DFT results

Calculations on O vacancy with added S near the amorphous SiO2/amorphous InGaZnO4 interface (d_int = 0.8 Å (in a-InGaZnO4, from interface #1)) with TASK (remark: one site in one model; a metastable level in HSE06; the glass itself may hold the carrier; includes a wider rearrangement of the stack; the same calculation in HSE06 missed its lab check) yield a transition level above valence band of amorphous InGaZnO4 (+3/+2) of 0.74 eV.